DFT results

- orthorhombic ordered AlAs0.5P0.5 in No. 26, (120) face: DFT (r2SCAN) surface energy γ 0.85 J/m²
- Tl4Ti3S14 in C2/c: r²SCAN+rVV10 magnetic moment 0.00 μ_B/atom
- hexagonal La5Ge3 in No. 193, compare: mixture: DFT (PBEsol) PBEsol equilibrium volume 29.13 Å³ per atom, PBEsol formation energy -0.693 eV/atom, maximum local magnetic moment (PBEsol) 0.00 μ_B
- trigonal Sn6Cu5Li12Na in No. 156: DFT (r2SCAN) rigidity modulus 29 GPa, tensile modulus 72 GPa
- monoclinic Sn4Co3 in No. 12, (510) face: DFT (r2SCAN) surface energy γ 1.08 J/m²
- monoclinic MgLaSrSbO6 in No. 4, (11-2) face: DFT (r2SCAN) (remark: may be polar) surface energy γ 1.51 J/m²
- tetragonal InCuBa2O3Te in No. 129, (101) face: r²SCAN+rVV10 (remark: about 0.7 eV less on a face of like energy) VBM depth below vacuum (semi-local functional) 3.55 eV, semi-local DFT electron affinity (EA) 3.28 eV
- orthorhombic Ga4BeP4Se in No. 31, carriers: holes: hybrid DFT (HSE06) HSE06 hole effective mass along the lightest direction 0.17 m_e, maximum effective mass of holes over all directions with the HSE06 hybrid functional 23.46 m_e, assured hole density-of-states effective mass (HSE06) 0.71 m_e, Nv*K* for holes (HSE06) 2.5, assured valence-band Fermi surface complexity factor Nv*K* from HSE06 2.5, min[E_VB1(k) − E_VB2(k)] for the top two valence bands near the VBM (HSE06) 0.06 eV
- cubic Sn2Ir in No. 225: SCAN magnetic moment 0.00 μ_B/atom
- cubic Cu4MgLu in No. 216: DFT (r2SCAN) calculated density 8.45 g cm⁻³, energy relative to the most stable decomposition products -33 meV/atom, atomization energy per atom 3.84 eV/atom, DOS(EF) 0.41 per eV per atom
- monoclinic Au3Pt5NiMg in No. 12: DFT (r2SCAN) bulk elastic modulus 189 GPa
- rock-salt TiC in Fm-3m: DFT (r2SCAN) rigidity modulus 193 GPa, tensile modulus 466 GPa; vs measured: shear modulus 186 GPa (single crystal, 298 K, carbon-deficient, C/Ti 0.91), Young's modulus 451 GPa (fcc)